Computed values

[ωB97M-V//ωB97X-D3(BJ)] gas-phase dissociative ionization e⁻ + GeMe2F2 → GeMeF2 + CH3⁺ + 2 e⁻ (remark: not checked against measurements): reaction threshold energy from thermochemistry at 0 K = 13.22 eV
[DFT-HSE06] alpha-quartz SiO2 (P3221), Cu on Si's site, charge +1, spin 2, about C2 symmetry, nucleus: O with 2 Si at 1.59 to 1.63 Å, 4.22 Å from the atom with the most spin, mean of 2 alike (remark: a lower, rearranged state exists): PAW-sphere p spin population of the atom = 0.035 electrons
[r²SCAN ΔSCF on r²SCAN+rVV10 geometries] bare RuAl(110), F atom (in FS; bonded to S) of reacted SF4 (split into FS (on Ru), F (on Al) and 2 × F (on Al and Ru)), coverage 1.00 per nm² (remark: its lab check passed, but had no case like this; other products may be lower): fluorine 1s electron binding energy below the Fermi level after calibration against a single experimental peak = 683.55 eV
[r²SCAN+rVV10//rev-vdW-DF2] adsorbed CH₂ on Si-terminated CoSi₂(111) (remark: the same calculation in rev-vdW-DF2 missed its lab check): formation energy ΔEf with respect to gaseous CH₄ and H₂ = 0.76 eV
[rev-vdW-DF2//r²SCAN+rVV10] bare Pt(111) surface, reaction HfCp2Cl2 → Hf(C5H5)Cl2* + C5H5* (HfCp2Cl2 = dichlorobis(cyclopentadienyl)hafnium), 1.07 nm² cell (remark: not checked against measurements; its electronic state is in doubt): ΔEr for forming the adsorbed products from the non-interacting reactants = -3.12 eV
[DFT-r2SCAN] dangling bond of As3≡Ga• type near the GaAs(110)/HfO₂ interface, 1.0 Å into the GaAs from interface 1, the upper (110) face of GaAs against HfO2, total charge 0, reaction: Ga• + H2 → Ga-H + H (remark: one path at one site in one model; the H2 is bound to the site; the released atom ends up bonded, not free; not checked against measurements): Ea (forward) = 0.72 eV
[B2GP-PLYP-D3(BJ)//ωB97X-D3(BJ)] gas-phase dissociation Ru(CO)4(NCMe) → Ru(CO)4 + MeCN, NCMe: acetonitrile (remark: not checked against measurements): ΔE_diss(0 K) = 0.93 eV
[r²SCAN-D4//PBE0-D3(BJ)] gas-phase reaction InMe2(NEt2) → InMe(NEt2) + Me (remark: not checked against measurements): bond strength as the dissociation enthalpy at T = 298 K = 236.6 kJ mol⁻¹
[harmonic transition-state theory on rev-vdW-DF2] SiH₂CH₂CHCH₂* → CH₂CHCH₂* + SiH₂* step on the Si-terminated IrSi(011) surface, indexed with b < a < c (remark: this method missed its lab check on barriers): lg(k_fwd/s⁻¹) at 200 °C = 6.4, lg(k_fwd/s⁻¹) at 300 °C = 7.8, lg(k_fwd/s⁻¹) at 400 °C = 8.8, log10(k_rev/s⁻¹) at 300 °C, per site at unit coverages = 6.4
[r²SCAN+rVV10] one N₂ molecule on unsupported monolayer h-BN containing a four-vacancy cluster (one N site and its three first neighbors) with substitutional O at its 6 edge sites, in its physisorption well: N-N bond length in the molecule = 1.099 Å, maximum atomic displacement in the sheet = 0.08 Å, magnetic moment from the integrated net spin density = 0.00 Bohr magnetons
[DD-RSH-CAM] 4H-silicon carbide (#186), silicon-site potassium, on the 2a site with 4 C neighbours at a mean 1.88 Å: zero-phonon line for hole capture in charge state -1 = 1.80 eV, relaxation energy for hole capture in charge state -1 = 0.22 eV, mean phonon energy ħω for hole capture at q = -1 = 84 meV, lower bound on the HR factor for hole capture at charge -1 = 2.6, crossing-point barrier for nonradiative multiphonon hole capture by the center in charge state -1 = 2.87 eV, free-to-bound emission peak (radiative hole capture, initial q = -1) = 1.58 eV
[DFT-HSE06] a-Al₂O₃/a-InGaZnO₄ interface system, interface 1 (remark: one small model of the interface; this method missed its lab check): VB offset (positive when the VBM of a-InGaZnO₄ lies above that of a-Al₂O₃) = -0.39 eV, CBO, CBM of a-Al₂O₃ minus CBM of a-InGaZnO₄ = 3.20 eV
[DFT-r2SCAN] Mo (Im-3m), in uniaxial strain normal to (100), lateral lattice held (remark: past the first instability in r2SCAN): dilatation at 30% applied strain in tension = 30.0 %, dilatation at 33% applied strain in tension = 33.0 %
[r²SCAN with semicore states] non-crystalline In–Ga–Zn oxide with [In]:[Ga]:[Zn] = 3:1:2, O atom (bonded to 1 In, 1 Ga and 1 Zn at 1.80 to 2.14 Å), defect-free, quenched sample 3 (remark: such values missed their lab check; a learned potential made the glass): C_Q (e²qQ/h) of ¹⁷O = 4.92 MHz
[r²SCAN+rVV10] 2×1-reconstructed Ge(001), otherwise H-terminated, reaction SiH3* + H* → SiH2* + H2(g) (elimination from an adsorbed fragment; the group's H leaves with the other site's H) at neighbouring atoms of two dimers in one row (Ge-SiH3 and Ge-H), 2.56 nm² cell (remark: not checked against measurements; the path's product lies well above the lowest): reaction energy with products at infinite separation = 2.14 eV, reaction energy ΔE before by-product desorption, products adsorbed = 2.09 eV, energy cost of desorbing the gaseous product from the surface = 0.05 eV
[optB88-vdW//rev-vdW-DF2] the reaction B2* → 2 B* on Ir(111) (remark: not checked against measurements): ΔE of reaction with adsorbates at infinite separation = -0.16 eV